Task: estimate the RPBE//r2SCAN+rVV10 result for the reaction H(g) → H(surface) on clean Si0.5Ge0.5(100)-p(2×2) with asymmetric dimers after uptake of 3.3 H/nm² (1.23 nm² surface cell) (remark: r2SCAN+rVV10 missed its lab check on metals; one random arrangement of the alloy).
Answer: average reaction energy from zero to this coverage -2.86 eV

Q: What does HSE06 on r2SCAN geometries give for a Ga atom (neighbours O at 1.83 and 1.89 Å; H at 1.56 Å; nearest metal Zn at 2.54 Å; 1.56 Å from the defect) with the most spin in its sphere at an O vacancy with one H 2.5 Å away (charge 0; as H on metal; the missing O was bonded to 1 Ga and 2 Zn; the metals nearest to the vacant site are Ga at 1.6 Å, Zn at 1.7 Å, Zn at 2.3 Å, Ga at 3.2 Å and Ga at 3.4 Å) in amorphous Ga-Zn-O with Ga:Zn = 1:1 (remark: not checked against measurements; a learned potential made the glass; this method's Ga and In couplings were 30 to 70% too small in two measured radicals; the isotropic part lacks core polarization; this form is never the stable one in HSE06)?
A: The a_iso for ⁶⁹Ga is 693 MHz, the smallest-magnitude principal value of the ⁶⁹Ga hyperfine tensor is 611 MHz, the principal ⁶⁹Ga hyperfine coupling constant of intermediate magnitude is 615 MHz and the largest-magnitude ⁶⁹Ga A-tensor principal component is 854 MHz.

Q: What does LDA give for monoclinic (P21/c) Hf0.5Zr0.5O2 with Zn on 3.12% of the cation sites and compensating vacancies on 1.56% of the O sites (clamped to the polar phase's (001) plane at +2% biaxial strain, in its own lowest orientation, one quasi-random Zr16Hf15ZnO63 cell) (remark: not checked against measurements)?
A: The ΔE relative to the polar Pca2_1 film is -74.2 meV per formula unit.

Task: estimate the r2SCAN on r2SCAN+rVV10 geometries result for a surface Zn atom (bonded to 3 O, and to N of the adsorbate; 0.1 Å above the adsorbate-free surface's top heavy atom; one of 2 alike) beside the adsorbed product of the step SiH2(NEt2)2 → SiH2(NEt2)* + NEt2* on clean wz-ZnO(10-10) surface (adsorbed at an areal density of 0.75/nm²) (remark: the product may have lower forms).
Answer: ground-state partial charge on Zn from Bader analysis 1.24 e, QTAIM charge of Zn in the presence of the core hole, including the hole's charge 1.79 e and peak-to-peak variation of the initial-state zinc 2p3/2 shift among like atoms 0.30 eV

Q: What does r2SCAN+rVV10 give for the reaction O-H* + SiMe3(NHSiMe3) → O-SiMe3* + SiMe3(NH2) (first ligand exchange) on hydroxylated monoclinic-phase HfO2 (-111), OH site density 2.3 per nm² terminal plus 2.3 per nm² bridging (1.31 nm² surface cell) (remark: other bonds change too)?
A: The new Si-O bond length in the product is 1.66 Å.

Q: What does optB88-vdW on rev-vdW-DF2 geometries give for an ordered monolayer of the silanetriol C10H7F17O3Si (O-H* + R-Si(OH)3 → O-Si(OH)2R* + H2O, R = 1H,1H,2H,2H-perfluorodecyl) on α-quartz SiO2(10-10) with 7.6 vicinal silanols per nm² (remark: not checked against measurements; the silanes aren't cross-linked; a small difference, which magnifies errors)?
A: The differential reaction energy per molecule from 2.55 to 3.82 molecules/nm² (negative = favorable) is -2.0 eV.

Task: estimate the binary-encounter-Bethe (BEB) theory on G0W0 levels//ωB97X-D3(BJ) result for gaseous PtOCl (name: chlorooxoplatinum) (remark: not checked against measurements; a ground state's spin is unsure; spin-contaminated).
Answer: 100 eV total electron ionisation (EI) cross-section 10.4 Å², 200 eV total electron ionisation (EI) cross-section 8.53 Å², 500 eV total electron ionisation (EI) cross-section 5.16 Å² and 1000 eV total electron ionisation (EI) cross-section 3.17 Å²

Q: What does RPBE//rev-vdW-DF2 give for MoO2I2* dissociation to MoOI2* + O* on Si/Mo(321) with 5.4 Si atoms/nm² (surface cell area 1.11 nm²)?
A: The Ea,app (from the gas-phase reactant) is -1.89 eV and the ΔΔE_TS (covered − clean, each vs. gas phase) is 2.83 eV.

Q: What does rev-vdW-DF2//r2SCAN+rVV10 give for the reaction Hf* + 4 F* + 4 C2H6(g) → Hf vacancy + Hf(C2H5)4(g) + 4 HF(g) at a top Hf atom (originally bonded to 6 F) on (-111) HfF4 (1.78 nm² surface cell) (remark: r2SCAN+rVV10 missed its lab check on which materials etch)?
A: The total reaction energy per atom removed is 12.24 eV.

Task: estimate the HISS result for W on Ga's site near the interface of amorphous Al2O3 on β-Ga2O3(-201) (2.3 Å on the β-Ga2O3 side of interface 1) (remark: one site in one model; shallow levels aren't counted).
Answer: stable charge state at EF = VBM of β-Ga2O3 3 e and stable charge state q for EF at conduction-band minimum of β-Ga2O3 0.00 e

Task: estimate the rev-vdW-DF2 result for the reaction IrCl3* → IrCl2* + Cl* on Ir(111) precovered with 21.3 B per nm² (1.03 nm² cell) (remark: this method missed its lab check on clean surfaces' barriers; the surface itself rearranges; it may split as it lands; the barrier may be too high, as the path starts above the reactants' lowest state; the saddle has no imaginary mode on a rigid slab; the search may have missed a lower arrangement of the layer).
Answer: forward barrier Ea,fwd, referenced to the adsorbed reactant 0.41 eV

Task: estimate the optB88-vdW//rev-vdW-DF2 result for the reaction Rh(MeCp)(chd)* → Rh(cyclo[CH2CHCHCHCHCH])(MeCp)* + H* on Rh(211) precovered with 7.9 O per nm² (1.78 nm² cell, chd: 1,3-cyclohexadiene) (remark: the same calculation in rev-vdW-DF2 missed its lab check on clean surfaces' barriers; the surface itself rearranges; the layer rearranges into a higher form than its reference, and a lower one may exist).
Answer: Ea,app (from the gas-phase reactant) -0.17 eV